1. aqueous Ge(OH)3-OGeH3 + HF + H3O⁺ reaction (Ge–O cleavage, GeO2 cluster model), 3 further explicit waters, etchant at 1 mol/L, its parts already together, associative path: PBE0-D3(BJ)/SMD//B3LYP-D4 (remark: this method missed its lab check) maximum Gibbs energy rise from the reactants or any minimum to a later transition state at 25 °C 38.8 kJ mol⁻¹, log10 of the per-bond transition state theory rate in s⁻¹ at 25 °C with 1 M preformed etchant complex 6.0
2. aqueous cleavage of the Si-N bond of Si(NH2)3-NH2 (a cluster model of silicon nitride) by NH2OH (by its O), 3 further explicit waters, etchant at 1 mol/L, associative path: LC-ωPBE-D3(BJ)/SMD//B3LYP-D4 (remark: this method missed its lab check; ωB97M-V's Si-N barriers are far below those from measured etch rates) maximum Gibbs energy rise from the reactants or any minimum to a later transition state at 25 °C 61.8 kJ mol⁻¹, per-bond log10 TST rate (rate in s⁻¹) for 1 M etchant at T = 25 °C 2.0
3. aqueous cleavage of the Si-N bond of Si(NH2)3-NHSiH3 (a cluster model of silicon nitride) by acetic acid, 3 further explicit waters, etchant at 1 mol/L, associative path: LC-ωPBE-D3(BJ)/SMD//B3LYP-D4 (remark: this method missed its lab check; probably overstates the barrier, as another protonated group would leave first; ωB97M-V's Si-N barriers are far below those from measured etch rates) ΔG‡ at 25 °C (maximum rise in G from the reactants or any prior on- or off-path minimum) 90.5 kJ mol⁻¹, per-bond log10 TST rate (rate in s⁻¹) for 1 M etchant at T = 25 °C -3.1
4. aqueous cleavage of the Si-Si bond of SiF-Si under the dimer of a nine-atom cage cut from Si(100) and capped with H (a cluster model of silicon) by HF, 3 further explicit waters, etchant at 1 mol/L, an alternative to the lowest path found, associative path: ωB97M-V/C-PCM//B3LYP-D4 (remark: this method missed its lab check; the vibrations don't confirm a saddle) maximum Gibbs energy rise from the reactants or any minimum to a later transition state at 25 °C 99.0 kJ mol⁻¹
5. Ge-H oxidation step for SiGe in aqueous PAA (peracetic acid) modeled with the Ge(SiH3)3-H cluster, 3 further explicit waters, etchant at 1 mol/L, one-step oxidation: ωB97M-V/C-PCM//B3LYP-D4 (remark: this method missed its lab check; B3LYP-D4 and ωB97M-V disagree, so the saddle may be misplaced; probably too high, as this functional overestimates saddles with a long O-O bond; ωB97M-V's barriers for Ge and SiGe are far above those from measured etch rates) maximum Gibbs energy rise from the reactants or any minimum to a later transition state at 25 °C 138.6 kJ mol⁻¹, per-bond log10 TST rate (rate in s⁻¹) for 1 M etchant at T = 25 °C -11.5
6. splitting of the silicon–hydrogen bond of Si(GeH3)(SiH3)(OH)–H (a cluster mimicking SiGe) by solvent water, 3 further explicit waters, in pure water, an alternative to the lowest path found, associative path: LC-ωPBE-D3(BJ)/SMD//B3LYP-D4 (remark: this method missed its lab check; a structure keeps a stray imaginary mode) maximum Gibbs energy rise from the reactants or any minimum to a later transition state at 25 °C 114.6 kJ mol⁻¹
7. the aqueous cleavage of the Zr-O bond of Zr(OH)2F-OZr(OH)3 (a cluster model of ZrO2) by HF, 3 further explicit waters, etchant at 1 mol/L, an alternative to the lowest path found, a path on which the metal first binds the new group: PBE0-D3(BJ)/SMD//B3LYP-D4 (remark: this method missed its lab check; the metal has fewer neighbors than in many solids, so may react far more easily than its film; the metal may hold too few waters; ωB97M-V's barriers on metals are below measured ones; forms with a further bridge, which can be much lower, were left out) maximum Gibbs energy rise from the reactants or any minimum to a later transition state at 25 °C 45.7 kJ mol⁻¹
8. Si–N bond scission by NH4⁺/HF2⁻ in water for the Si(NHSiH3)2F-NHSiH3 cluster model of silicon nitride, 3 further explicit waters, etchant at 1 mol/L, its parts already together, associative path: ωB97M-V/C-PCM//B3LYP-D4 (remark: this method missed its lab check; ωB97M-V's Si-N barriers are far below those from measured etch rates) maximum Gibbs energy rise from the reactants or any minimum to a later transition state at 25 °C 57.2 kJ mol⁻¹, log10 of the per-bond transition state theory rate in s⁻¹ at 25 °C with 1 M preformed etchant complex 2.8
9. Si–Br bond cleavage in SiH3-Br by HF2⁻ in aqueous solution, 3 further explicit waters, etchant at 1 mol/L, associative path: ωB97M-V/C-PCM//B3LYP-D4 (remark: this method missed its lab check; rough, as its top isn't a saddle) maximum Gibbs energy rise from the reactants or any minimum to a later transition state at 25 °C 31.7 kJ mol⁻¹, per-bond log10 TST rate (rate in s⁻¹) for 1 M etchant at T = 25 °C 7.2
10. Si–Si bond hydrolysis by liquid water at the (100)-like Si(OH)F-Si edge site of the H-terminated Si10 cage cluster, 3 further explicit waters, in pure water, an alternative to the lowest path found, associative path: r²SCAN-D4/SMD//B3LYP-D4 (remark: this method missed its lab check) maximum Gibbs energy rise from the reactants or any minimum to a later transition state at 25 °C 66.0 kJ mol⁻¹
11. Ge-Ge scission by NH2O⁻(aq) (Ge model cluster: GeH2(GeH3)-GeH3), 3 further explicit waters, etchant at 1 mol/L, direct path with no adduct: ωB97M-V/SMD//B3LYP-D4 (remark: this method missed its lab check; ωB97M-V's barriers for Ge and SiGe are far above those from measured etch rates) maximum Gibbs energy rise from the reactants or any minimum to a later transition state at 25 °C 116.6 kJ mol⁻¹, per-bond log10 TST rate (rate in s⁻¹) for 1 M etchant at T = 25 °C -7.6, Eyring log(k2/M⁻¹ s⁻¹) per bond at 25 °C and infinite dilution -7.6
12. the aqueous cleavage of the Si-Cl bond of Si(OSiH3)2(OH)-Cl (a cluster model of SiO2 with leftover Cl) by HF, 3 further explicit waters, etchant at 1 mol/L, associative path: ωB97M-V/C-PCM//B3LYP-D4 (remark: this method missed its lab check) maximum Gibbs energy rise from the reactants or any minimum to a later transition state at 25 °C 51.7 kJ mol⁻¹, per-bond log10 TST rate (rate in s⁻¹) for 1 M etchant at T = 25 °C 3.7